rev-vdW-DF2 gives AlCl₃ adsorbed on Al/Sc-terminated Al₃Sc(111) precovered with 2.5 Me-amd per nm² (2.03 nm² cell, Me-amd: N,N'-dimethylacetamidinate) (remark: this method missed its lab check on clean surfaces; the layer rearranges into a higher form than its reference, and a lower one may exist; the clean surface's cell may differ in width) a change in adsorption energy relative to the clean surface (positive = weaker binding) of -0.02 eV.
rev-vdW-DF2 predicts that HCHO adsorbed on Mo(110) precovered with 1.1 PhMe per nm² (simulation cell of 1.75 nm² in the surface plane) (remark: this method missed its lab check on clean surfaces; the clean surface's cell may differ in width) has a change in adsorption energy relative to the clean surface (positive = weaker binding) of -0.01 eV.